Computed values

formula & symmetry & theory & result \\
\hline
C32H30N10O4S2 & P-1 & r²SCAN+rVV10 & electron effective mass for density of states calculations 7.2 mₑ; conduction-band effective DOS at 300 K 4.8e+20 per cm³; spacing of the two lowest CBs 0.44 eV; hole mass 28 mₑ; effective hole mass for density of states calculations 13 mₑ; effective density of states for holes at T = 300 K 1.2e+21 per cm³ \\
KPbFe2Cl8 & P1 & r²SCAN+U+rVV10 & electron effective mass for density of states calculations 25 mₑ; conduction-band effective DOS at 300 K 3.1e+21 per cm³; ΔE to next CB (same spin) 0.04 eV; effective hole mass for density of states calculations 16 mₑ; effective density of states for holes at T = 300 K 1.6e+21 per cm³; separation of the two highest valence bands in the VBM spin channel 0.84 eV \\
C16H24CaN6O10S4 & P-1 & r²SCAN+rVV10 & electron effective mass for density of states calculations 12 mₑ; conduction-band effective DOS at 300 K 1.1e+21 per cm³; spacing of the two lowest CBs 0.03 eV; hole mass 34 mₑ; effective hole mass for density of states calculations 16 mₑ; effective density of states for holes at T = 300 K 1.6e+21 per cm³ \\
Rb2CaNiBr6 & Fm-3m & r²SCAN+U+rVV10 & electron effective mass for density of states calculations 11 mₑ; conduction-band effective DOS at 300 K 9.2e+20 per cm³; ΔE to next CB (same spin) 0.00 eV; hole mass 1.6 mₑ; effective hole mass for density of states calculations 6.2 mₑ; effective density of states for holes at T = 300 K 3.8e+20 per cm³ \\